Bi2Cl2I3Br in P1 was studied in HLE16 (remark: doubtful), where its hole eff. mass (directional harmonic avg.) equals 1.635 m_e. Within r2SCAN+D3(BJ)-ATM, Al4NP2As in Pmm2 (remark: doubtful) is found to have a hole eff. mass (directional harmonic avg.) of 0.394 m_e. Within PBEsol, SrCP2 in R-3m is found to have a hole eff. mass (directional harmonic avg.) of 0.225 m_e, a second-order elastic constant C11 of 32.71 GPa, a second-order elastic constant C12 of 26.39 GPa, a second-order elastic constant C13 of 24.20 GPa and a second-order elastic constant C33 of 47.21 GPa. Within N12, NaRbTe in P-62m is found to have a hole eff. mass (directional harmonic avg.) of 0.986 m_e.